First-principles data

Crystal  Space group  Case  Functional  Remark  Result
hexagonal La$_2$O$_3$  P-3m1  Zr substitutional on La neighboring an O vacancy, charge -2, spin 3/2, on the O site with 4 La at a mean 2.39 Å, about C3v symmetry, nucleus: La with 6 O at 2.39 to 2.99 Å, with the most spin, mean of 3 alike  PBEsol on HSE06 geometries  -  integrated spin magnetization in the atom's Voronoi volume 0.406 electrons
reaction Ir(hfac)(CO)2(g) + 2 HCOOH(g) → Ir(s) + CF3CHO(g) + 7 CO(g) + 1/2 H2(g) + 3 HF(g)  -  hfac: hexafluoroacetylacetonate  CCSD(T) with measured sublimation enthalpies  -  reaction enthalpy ΔH at T = 298 K 2.79 eV
(V_N + 2F) defect near the interface of Al$_2$O$_3$ with the Al$_{0.25}$Ga$_{0.75}$N(0001) substrate  -  1.5 Å from the Al$_2$O$_3$/Ga-face Al$_{0.25}$Ga$_{0.75}$N(0001) interface (interface 1), on the Al$_{0.25}$Ga$_{0.75}$N side  HSE06 hybrid DFT  one site in one model; not checked against measurements  binding energy of 2 F relative to free atoms (positive = bound), in charge state -1 before and after 9.76 eV
a 3-atom Mn cluster on α-cristobalite SiO2(101) with 2.4 OSiMe3 and 2.4 OH per nm²  -  unreacted with the surface  r2SCAN+rVV10  this method missed its lab check; may include a change of the surface itself; an atom lies within the surface; rests on an intact structure that is metastable against reacting with the surface; its magnetic state differs between methods; the flat form isn't level  total energy difference, heaped or upright configuration minus flat-lying configuration -0.51 eV
clean W(100) surface after uptake of 20.0 F atoms/nm²  -  lateral cell area of 0.80 nm²  r2SCAN+rVV10  a rebuilt layer, which a real surface needn't reach; r2SCAN+rVV10's magnetism here may be an artefact  average Bader charge, before surface modification, on surface W atoms that receive 3 added F -0.11 e; Q$_{Bader}$ (mean, after modification) of surface W bonded to 3 added F 0.94 e; mean W–W back-bond length before modification, for back bonds that stay intact, surface W bonded to 3 of the added F 2.725 Å; mean bond distance from surface W carrying 3 added F to its back-bonded W neighbours, intact bonds, after modification 2.845 Å
adsorbed SiH$_3$CH$_3$ on the Si-terminated CoSi$_2$(111) slab with a preadsorbed acac coverage of 3.4 nm⁻²  -  1.49 nm² cell, acac: acetylacetonate  rev-vdW-DF2  the surface itself rearranges; the layer has a lower arrangement that the search missed  C–H bond length in the adsorbate 1.10 Å; C–Si bond length in the adsorbate 1.88 Å; maximum Si–H bond distance in the adsorbate 1.50 Å
an Al vacancy near the interface of SiO2 on the polar faces of Al0.25Ga0.75N  -  5.9 Å into the Al0.25Ga0.75N from interface 1, the metal face, (0001), of Al0.25Ga0.75N against SiO2, at a site bonded to 4 N  TASK  one site in one model; the defect moves or rebonds away from this site; not converged with the cell's size; a broken-symmetry spin state; the same calculation in HSE06 missed its lab check  effective correlation energy U for defect charge q = +1 0.04 eV
adlayer of EtCp on Al-terminated Ni2Al3(10-11)  -  simulation cell of 1.93 nm² in the surface plane  rev-vdW-DF2  -  work function for an areal density of 0.5 adsorbates per nm² 3.74 eV; average net Bader charge on each adsorbate at 0.5 nm^-2 -1.92 e; work function for an areal density of 1.0 adsorbates per nm² 3.67 eV; average net Bader charge on each adsorbate at 1.0 nm^-2 -1.91 e; work function for an areal density of 1.6 adsorbates per nm² 3.46 eV; average net Bader charge on each adsorbate at 1.6 nm^-2 -1.98 e